First-principles data

| Formula | Space group | Method | Lowest optical phonon frequency at Γ (imaginary shown as negative) [cm^-1] |
|---|---|---|---|
| Ta₂CrRu | P4/mmm | PBEsol | 99.10 |